Simulation summary

adsorbate-free TiN(100) paired with non-crystalline Al2O3 bearing 7.2 OH per square nanometre, initial uptake of Mo(C6H6)2 after the inhibitor acetic acid (100 Pa; a layer with a one-molecule gap in each cell wherever it stays), P_prec = 10 Pa | transition-state theory on rev-vdW-DF2//r2SCAN+rVV10 (no better than guessing on published processes) (remark: this method missed its lab check on sticking probabilities; first steps on ideal surfaces, not a film's selectivity; one patch of a glass that a learned potential made; the slab has a lower form; this approach missed its lab check on selectivity; uptake on Al2O3 is rough; uptake on TiN(100) is rough) | log10 of the uptake rate on TiN(100) over that on Al2O3 (150 °C): -10.3 | log10 of the uptake rate on TiN(100) over that on Al2O3 (250 °C): -8.3 | log10 of the uptake rate on TiN(100) over that on Al2O3 (350 °C): -7.5